First-principles data

Calculations on HfZrNb₂Ge₂ (I4mm) with r2SCAN+SOC yield a DOS within ~0.2 eV of E_F of 0.478 states/eV per atom.